Calculated properties

formula & space group & case & method & result \\
\hline
GeSbTe3 & - & freestanding sheet & DFT-LDA & electronic density of states near the Fermi level (within about 0.4 eV) 0.493 states/eV per atom \\
NaMo6Se8 & R-3, rhombohedral & v_Se× center (next to 4 Mo), 30-atom host supercell, chemical potentials taken from the elemental phases & r2SCAN meta-GGA & formation energy 2.94 eV \\
NbIr & P4/mmm, tetragonal & Sc_Ir center, 1 out of 16 & r2SCAN+rVV10+SOC & electronic density of states near the Fermi level (within about 0.4 eV) 0.725 states/eV per atom \\
Sr2P2O7 & C2/m & - & DFT (PBEsol) & hole effective mass (harmonic mean over directions) 2.672 mₑ; shear modulus (VRH average) 26.59 GPa; Hill Young's modulus E_H 71.93 GPa; ν (Hill average) 0.353; polycrystalline longitudinal sound velocity 5.692 km s⁻¹ \\
MgCdHgTe3(010) & Cm, monoclinic & 9.2 Å slab & HSE06 hybrid DFT & calculated bandgap 2.19 eV \\
Mn & P6_3/mmc, hexagonal & v_Mn× center (site 2 of 2), 36-atom supercell & r2SCAN meta-GGA & mean outward displacement of first-shell atoms from the defect site -0.038 Å; maximum atomic displacement in the host lattice 0.088 Å \\
HfNbMnCo(110) & F-43m, cubic & 8.7 Å slab & HSE06 hybrid DFT & calculated bandgap 0.00 eV \\
TaIrCo & P6_3/mmc, hexagonal & - & HISS & bulk elastic modulus 333 GPa \\